Calculated properties

A nitrogen atom occupying an oxygen lattice site (5-fold site) in Rb2Sb2Al2O7 (P-3m1, #164) (sublattice concentration 1/14) was studied in TASK, where its net μ_spin per cell equals 1.003 μB and its max. atomic spin moment ms equals 0.635 μB.